1. Al3GaIn2N6 (P31m), P31m atomic arrangement with 33% mixed pairs: HSE06 (remark: doubtful: it includes the strain energy of another functional's geometry) relative energy taking the P31m atomic ordering with 67% unlike-species pairs as zero 13.93 meV/atom